DFT results

Formula, Space group, Functional, Lowest optical phonon at the zone centre (negative if imaginary) [cm⁻¹]
AlGaP2, R3m, PET-OMat-S (machine-learned potential), 92.42